* model structure 2 for the SiO2-on-Si(001) system, Si atom (bonded to 1 H at 1.48 Å, 2 O at 1.61 to 1.64 Å and 1 Si at 2.36 Å; bonded to the added H; 0.6 Å into the Si from the interface) at a regular Si-Si bond with added 2 H (charge 0; 1.3 Å into the Si from the interface) in a stack: PBEsol ΔSCF on HSE06 geometries (remark: atoms' shifts narrowly missed their lab check; one small model of the interface; atoms move off their sites; the named bond stays whole, and another breaks; the frozen core made Si's shifts 12% too large in test molecules) Si 2p core-level shift (CLS) referenced to the same atom in the defect-free cell 0.08 eV, initial-state contribution to the Si 2p core-level shift relative to the same atom without the defect -0.34 eV, final-state component of the Si 2p CLS vs. the same atom in the defect-free cell 0.42 eV